DFT results

At the transition-state theory on rev-vdW-DF2//r²SCAN+rVV10 level, the reaction Ru(EtCp)2 → Ru(EtCp)* + EtCp* (Ru(EtCp)2 = bis(ethylcyclopentadienyl)ruthenium) on clean Mo(110) (1.12 nm² slab cell, gas phase at 10 Pa) (remark: this method missed its lab check on sticking probabilities; a higher saddle may lie on the way; crowded by its periodic images; the adsorbed molecule has a nearly broken bond; with estimated vibrations) shows a log10 of the rate constant from the adsorbed state in s⁻¹ at 250 °C of 5.2.

According to r²SCAN on r²SCAN+rVV10 geometries, the reaction Si-O + NH3 → Si-NH2 + H-O of one molecule with one Si-O bond in Si32P4O74 supercell representing PSG with Si/P = 8 (arithmetic mean across 3 typical bonds) (remark: the same calculation in r2SCAN+rVV10 missed its lab check on reaction energies; the glass is a bond-switching model; at some sites the attacked bond doesn't fully break) has an energy of the product minus that of the free molecule plus the empty glass of 1.07 eV.

At the DFT (r2SCAN) level, an O atom (bonded to 2 In and 2 Zn; to 2 In and 1 Zn without the defect; 2.98 Å from the defect) at an O vacancy holding one H (charge -1; as H on metal; the missing O was bonded to 1 In, 1 Ga and 2 Zn; nearest metals Ga at 1.2 Å, Ga at 1.7 Å, Ga at 2.8 Å, Zn at 3.0 Å and In at 3.3 Å) in amorphous InGaZnO4 quenched at 3 K/ps (remark: such values missed their lab check; a learned potential made the glass; it may ionize in a larger cell; metals trap two of the electrons, and in HSE06 such forms are almost never as stable as charge +1) shows a C_Q(¹⁷O) of 2.74 MHz and a η (EFG) of 0.57.

At the ωB97M-V//PBE0-D3(BJ) level, gaseous VI3 shows a ground-state spin multiplicity (2S+1) of 3.

At the RPBE//rev-vdW-DF2 level, SiBr3Cl(ads) → SiBr3(ads) + Cl(ads) on C54-TiSi2(131) (Si/Ti termination, a < b < c) (remark: it probably has a faster way to split; only an estimate, as no saddle converged; a reactant or product has no intact minimum) shows a transition-state energy referenced to the vapor-phase reactant of -0.04 eV.

According to rev-vdW-DF2, adsorbed SiOH on the Mo–Si-terminated t-MoSi2(110) surface (t = tetragonal) (remark: this method missed its lab check) has a formation energy relative to H2O(g), SiH4(g) and H2(g) of -1.37 eV.

According to r²SCAN+rVV10, atomic H adsorbed on α-quartz SiO2(0001) with 9.7 F per nm² (0.70/nm² coverage) has an adsorbate charge state from Bader charge analysis (net charge, electron gain negative) of 0.02 e, a VL shift upon adsorption of -0.01 eV and an adsorbate magnetic moment, Hirshfeld spin analysis, magnitude of 0.90 μ_B.

According to ωB97M-V//r²SCAN+rVV10, the etch step *Al + *OH + HCl(g) → *Al-Cl + H2O(g) (HCl turning OH into H2O; once the site has reacted with 1 HCl) on clean (0001)-oriented α-Al2O3 slab (lateral cell area of 1.37 nm²) (remark: not checked against measurements; a barrierless path may exist; the barrier may be largely the molecule's release from another site) has an E(TS) − E(adsorbed state) of 0.64 eV, an ETS − E_separated reactants of -0.18 eV, a reverse activation energy from the adsorbed products of 0.66 eV and an overall barrier including desorption (largest rise from any state to a later one) of 1.54 eV.

According to r²SCAN molecular dynamics, the recoil ejection of H from the surface of (2×1)-reconstructed Si(100) surface with one H per dimer atom, to which 2.5 HCl per nm² are then added (1.18 nm² slab at 0 K, H launched at 4.171 eV along the outward normal from 0.32 Å below the top atom, 1 bond to substrate Si, single run) has a highest force resisting the escape of H from the surface of 2.88 eV/Å, an upward displacement of the H atom at maximum force of 0.97 Å, a trajectory angle to the surface normal upon detachment of the hydrogen of 39 °, a surface-parallel component of the H kinetic energy at escape of 0.14 eV, a kinetic energy in the slab upon escape of the hydrogen atom of 0.09 eV and a maximum atomic displacement in the slab as the H atom clears the surface of 0.15 Å.

According to ωB97M-V, the gas-phase reaction Ru(CH2CHCH2)2(cod) → RuH(CH2CHCH2)(cod) + CH2CCH2 (cod: 1,5-cyclooctadiene) (remark: a bond opens before this saddle, over an unknown barrier) has an absolute value of the TS imaginary frequency of 338 1/cm, a stretched C-H bond length in the TS geometry (bond breaking) of 1.714 Å, a stretched Ru-C bond length in the TS geometry (bond breaking) of 2.134 Å and a length of the forming Ru-H bond in the transition state of 1.585 Å.

At the rev-vdW-DF2 level, SiHBr3 adsorbed on the Si-terminated TiSi(210) surface (b < c < a) (remark: this method missed its lab check; some starts fell apart, so it may be short-lived) shows a surface binding energy of the adsorbate, Eb (negative if bound) of -1.80 eV and a formation energy relative to HBr(g), SiH4(g) and H2(g) of -4.09 eV.

According to DFT (r2SCAN), CoSi2 (space group Fm-3m) (fluorite-type structure, in uniaxial strain normal to (100), lateral lattice held) (remark: run without spin, though a magnetic state lies lower at the highest stress; past the first instability in r2SCAN) has a σ_true (tension, ε = 27%) of 32.0 GPa, a σ_true (tension, ε = 30%) of 33.4 GPa, a σ_true (tension, ε = 33%) of 34.6 GPa, a σ_true (tension, ε = 36%) of 35.5 GPa, a σ_true (tension, ε = 39%) of 36.4 GPa and a σ_true (tension, ε = 42%) of 36.9 GPa.

At the r²SCAN + T-matrix and Boltzmann transport level, a substitutional germanium impurity at the phosphorus site (Ge_P) in zinc-blende BP (space group F-43m) (-1 charge state, excluding phonon scattering by free carriers) (remark: this method missed its lab check on dopants that give free carriers) shows a κ_lat(300 K) at a defect concentration of 1×10¹⁷ cm⁻³ of 470 W/mK, a κL at room temperature with 1 × 10¹⁸ defects/cm³ of 451 W/mK, a phonon thermal conductivity at room temperature and a defect density of 1 × 10¹⁹ cm⁻³ of 360 W/mK, a lattice thermal conductivity κL (300 K, 1e20 defects/cm³) of 197 W/mK and a phononic thermal conductivity at room temperature with 1 × 10²¹ defects per cubic centimetre of 75.6 W/mK.

At the rev-vdW-DF2//r²SCAN+rVV10 level, the reaction H2O(g) → O(surface) + H2(g) on clean C(100)-(2×1) surface of diamond, with symmetric dimers, after uptake of 15.8 O atoms/nm² (lateral cell area of 1.01 nm²) (remark: r2SCAN+rVV10 missed its lab check on metals; a rebuilt layer, which a real surface needn't reach; r2SCAN+rVV10's magnetism here may be an artefact) shows a mean differential reaction energy over the range from zero to this coverage of -0.50 eV.

According to r²SCAN+rVV10 with PBEsol's Born charges and ε∞, anatase TiO2 with zinc replacing 1 of the titanium atoms and 1 zinc interstitial in every 8 formula units (most stable configuration found, cell and ions fully relaxed, P1 symmetry, ideal anatase axes (a ≤ b), single-domain response at fixed strain, T = 0 K) (remark: this method missed its lab check; the cell is polar, so this may be a frozen ferroelectric's response) has a large-signal permittivity along b over ±1 MV/cm of 49.2, a field-induced polarization at 1 MV/cm along the b axis, for the stiffer field polarity of 4.00 μC/cm2, an energy stored per unit volume in a 1 MV/cm field along the stiffer of the ±b directions of 1.97 J/cm³, an electric-field-induced polarisation under 1 MV/cm in the more polarisable sense of the b axis of 4.54 μC/cm2 and an energy-storage density W at E = 1 MV/cm (E ∥ b, softer polarity) of 2.33 J/cm³.

At the ωB97M-V//r²SCAN+rVV10 level, the reaction [C4H10O3Si]H* + Ru(EtCp)2 → [C4H10O3Si]Ru(EtCp)* + EtCpH (Ru(EtCp)2 = bis(ethylcyclopentadienyl)ruthenium) at a full inhibitor layer of butyltrihydroxysilane (bound by Si(nBu)(OH)3 + NH2* → SiC4H11O3* + NH3; 3.4 per nm²), less one molecule per cell, on amorphous Si3N4 with 4.3 NH2 and 4.3 NH per nm² (1.16 nm² cell) (remark: not checked against measurements; its edge-sharing tetrahedra may be unusually reactive; one patch of a glass that a learned potential made; the reference layer relaxed to a lower form; the slab has a lower form) shows an energy of the transition state with respect to the separated reactants of 1.22 eV, a surface reaction barrier starting from the adsorbed state of 2.64 eV, a final-state energy with products adsorbed, relative to reactants at infinite separation of 0.16 eV and a ΔE_rxn (separated reactants → separated products) of 1.98 eV.